Calculations on the (010) surface of SrPt2As2 (space group P21/c) (8.9 Å film) with hybrid DFT (HSE06) (remark: doubtful: it includes the strain energy of another functional's geometry) yield a surface energy per unit area of 0.66 J m⁻².
Calculations on the Pt2AgCu4 (11-20) surface (space group R3m) (4.0 Å thin film) with BEEF-vdW yield a D(E) averaged from about 0.2 eV below to about 0.2 eV above EF of 0.710 states/eV per atom.
Calculations on Cd6S4TeSe (space group C2) with MS0 (remark: doubtful: it includes the strain energy of another functional's geometry) yield an excess enthalpy over a mechanical mixture of C2/c Cd3S2Se and C2/c Cd3S2Te of 1.974 meV/atom.
Calculations on a (10-11)-oriented film of Co2PtNi2 (≈9-Å-thick layer with the outermost Co substituted by Pd, indices in the ordered crystal's lattice basis) with TM yield a D(E) averaged from about 0.2 eV below to about 0.2 eV above EF of 1.168 states/eV per atom, a near-EF spin polarization of -59.93 % and a largest on-site spin moment of 1.910 Bohr magnetons.
Calculations on the Ca2ZnO3 (001) surface (space group Immm) (14.5 Å thin film) with hybrid DFT (HSE06) yield an avg. NN distance rNN of 2.212 angstrom, a film thickness measured between the outermost atomic centers of 12.72 angstrom and a minimum nearest-neighbour distance of 2.083 angstrom.
With PBEsol+DMFT, we obtain for a two-dimensional structure of chromium selenide bromide (space group Pmmn) (1 ML) a maximum long-time d-shell magnetic moment in the paramagnetic phase of 3.286 Bohr magnetons and a maximum instantaneous local moment of a d shell of 3.477 Bohr magnetons.
With DFT-LDA, we obtain for the HfNiGe (010) surface (space group Pnma) (9.6 Å thin film) a workfunction of 4.62 eV.
Calculations on a neutral Te antisite on the Pd site (12-fold site) in a sheet of Pd5SnTe2 (relative to the pure elements, supercell of 32 atoms) with DFT (r2SCAN) (remark: doubtful) yield a defect formation energy of 3.20 eV.
With DFT (PBEsol), we obtain for a neutral Fe antisite on the Pt site in FePtPd2Ni4 (space group Pmmm) (supercell of 32 atoms) a D(E) averaged from about 0.4 eV below to about 0.4 eV above EF of 1.108 states/eV per atom, a near-EF spin polarization of -47.49 %, a net magnetic moment of the simulation cell (spin only) of 28.97 Bohr magnetons and a largest on-site spin moment of 3.094 Bohr magnetons.
With HSE06+D3, we obtain for a two-dimensional structure of TeSe2 (space group R-3m) (1 ML) an avg. NN distance rNN of 2.789 angstrom, a thickness t measured between outermost atomic centres of 3.273 angstrom and a lattice parameter along the a axis of 3.912 angstrom.
Calculations on the HfPt7 (100) surface (space group I4/mmm) (9.9 Å thin film) with hybrid DFT (HSE06) yield a theoretical band gap of 0.00 eV.
With DFT (r2SCAN), we obtain for the GaAlNAs (100) surface (space group Pmn2_1) (6.9 Å thin film) a surface energy per unit area of 0.71 J m⁻².
Calculations on BaAs2O6 (space group C2/c) with DFT (r2SCAN) yield a theoretical largest energy gap near the Fermi level of 3.848 eV and a theoretical occupied-unoccupied gap of 3.848 eV.
Calculations on the cobalt(II) pyrophosphate (010) surface (space group P2_1/c) (9.7 Å thin film) with DFT (r2SCAN) (remark: not the ground state) yield a net spin moment of 0.55 Bohr magnetons per atom.
With PBEsol+D3, we obtain for the K2PbSeTe (010) surface (space group P2_1/m) (11.3 Å thin film) a VBM depth below vacuum of 4.01 eV.
With SOGGA, we obtain for a neutral In vacancy in IrIn2O6 (space group Pnnm) (supercell of 36 atoms) a D(E) averaged from about 0.4 eV below to about 0.4 eV above EF of 0.527 states/eV per atom.